Crystal & Symmetry & Case & Functional & Result \\
\hline
MnBi2Te4 & - & neutral Bi on the Mn site in a sheet, 28-atom cell & DFT (PBE) & E_vac − E_F 3.1 eV \\
TiVSi4 & P2/c & (001) surface plane, 8.7 Å film & DFT (PBE) & DOS within ~0.2 eV of E_F 0.579 states/eV per atom \\